First-principles data

Q: What does harmonic transition-state theory on optB88-vdW//rev-vdW-DF2 give for the reaction Ir(MeCp)(chd)* → Ir(MeCp)* + chd* on Ir(211) (chd: 1,3-cyclohexadiene) (remark: the same calculation in rev-vdW-DF2 missed its lab check on barriers; an adsorbate's ring lies on the surface, and has nearly left its metal; DFT didn't follow the whole path; an earlier saddle may be higher)?
A: The log10 k_fwd (s⁻¹) at 200 °C is 7.2, the log10 k_fwd (s⁻¹) at 300 °C is 8.2 and the log10 k_fwd (s⁻¹) at 400 °C is 8.9.

Q: What does LAK on r2SCAN geometries give for a Ga atom (bonded to 4 O; 3.94 Å from the defect) at an O vacancy (charge 0; the missing O was bonded to 2 Ga and 1 Zn; nearest metals Ga at 1.2 Å, Ga at 1.6 Å, Zn at 2.1 Å, Zn at 2.8 Å and Ga at 3.2 Å) in amorphous Ga-Zn-O with Ga:Zn = 1:1 (remark: such values missed their lab check; a learned potential made the glass)?
A: The gallium-71 quadrupolar coupling C_Q is -9.7 MHz.